PET-OMat-S (machine-learned potential) run on hafnium cobalt germanide (HfCoGe₂) (P4/nmm, no. 129) finished: bulk modulus = 131 GPa
PBEsol run on Ga₄GeSb₂Te (I4̄2m, no. 121) finished: formation energy = -0.1 eV/atom
DD-RSH-CAM run on Mg₂SSe (R3̄m, no. 166) finished: calculated smallest direct gap = 4.016 eV
MVS run on B₃P₂N (P3m1, no. 156) finished: hole mass (harmonic mean over directions) = 0.343 m_e
PET-OMat-S+D3(BJ) (machine-learned potential) run on cesium rubidium telluride (CsRbTe₂) (Pmc2₁, no. 26), (001) biaxial strain, ε∥ = +2%, ε⊥ = 0 (remark: without LO-TO splitting) finished: highest zone-center phonon frequency = 158 cm-1
MS-B86bl run on Ti-Fe-Ga compound Ti₃Fe₂Ga (P4/mmm, no. 123) finished: density of states within about 0.2 eV of the Fermi level = 0.493 states/eV per atom
LDA run on GeSbSe3 (R-3), +1% uniaxial strain along [1-100] finished: volume = 25 Å³/atom
SevenNet-l3i5 (machine-learned potential) run on InB₃N₄ (Cm, no. 8) finished: volume = 9 Å³/atom
LDA run on manganese zinc telluride (MnZn₃Te₄) (P4̄2m, no. 111) finished: hole mass (harmonic mean over directions) = 0.303 m_e, largest spin moment on one atom = 4.654 μB
PBEsol run on calcium zinc phosphide (CaZnP) (C2/m, no. 12), ε_[010] = +3%, uniaxial finished: lowest optical phonon at the zone centre (negative if imaginary) = 123.1 cm⁻¹
PET-OMAD-S (machine-learned potential) run on NbPtCu (P-6m2) (remark: without LO-TO splitting) finished: highest zone-center phonon frequency = 244 cm-1
PET-OMat-S+D3(BJ) (machine-learned potential) run on Cd₂Ge₂P₃Sb (C2, no. 5) finished: formation energy = 0.0 eV/atom